Crystal & Space group & Theory & Debye temperature from elastic constants [K] \\
\hline
In$_{2}$Ba$_{3}$O$_{5}$Se & P4/mmm & HSE12s & 307.2 \\